First-principles data

Ti$_2$ZnGa (P4/mmm, #123) by PET-OMat-S (machine-learned potential) -> enthalpy of formation -0.36 eV atom⁻¹
Cr$_5$B$_3$ (I4/mcm, #140), at 3 GPa by r2SCAN -> relative volume variation -0.946 %
Fe$_5$Co$_2$Pt$_2$Ni (P4mm, #99) by PBEsol+DMFT -> largest persistent d-electron local moment in the paramagnet 2.549 μ_B, largest instantaneous d-electron local moment 2.790 μ_B
CuHg$_2$GaSe$_3$S (Cm, #8), Cm order with 50% unlike pairs by MACE-MPA-0 (machine-learned potential) -> E$_{rel}$ (reference: Cm ordering, 67% unlike pairs) -1.102 meV atom⁻¹